compound & system & method & d_min(Ni–Al), adsorbate Ni to surface Al [Å] & d_min(N–Al), adsorbate N to surface Al [Å] & Ni-N bond length of the adsorbed species [Å] & longest intra-adsorbate C-N bond length [Å] & intramolecular C–C bond length of the adsorbed species [Å] \\
\hline
Ni(Me-amd) adsorbed on Al-terminated Ni2Al3(10-11) & Me-amd: N,N'-dimethylacetamidinate & rev-vdW-DF2 & 2.34 & 1.98 & 2.26 & 1.48 & 1.51 \\